Calculated properties

At the GGA-PBE level, Se3 Te1 Zn4 (P-43m, #215) shows an enthalpy of formation of -0.63 eV per atom.
At the MEAM (force field) level, Al4 Pt1 (I4/m, #87) shows a cell volume per atom of 15.1 Å³/atom.
At the LDA level, Se1 Te1 W1 (Cm, #8) shows a calculated largest gap near E_F of 0.746 eV and a calculated energy of the lowest unoccupied state relative to the highest occupied state of 0.746 eV.
At the WC level, a neutral vacancy on the Ti sublattice (site 1 of 2) in Hf1 O8 Ti2 V1 (Pm, #6) (24-atom supercell) shows a total spin moment per cell of 2 Bohr magnetons and a maximum atom-resolved spin moment of 0.586 Bohr magnetons.